Calculated properties

With hybrid DFT (HSE06), we obtain for tetragonal Ba4PbO5 in I4 (+1% isotropic strain within the (001) plane) a theoretical E_g^dir of 3.864 eV.